Q: What does r²SCAN give for Ta2MnB2 (space group P4/mbm)?
A: The net magnetic moment is 0.0 μB per atom.

Task: estimate the r2SCAN+rVV10 result for TlLa5Se8 (space group I-4).
Answer: net magnetic moment 0.0 μB per atom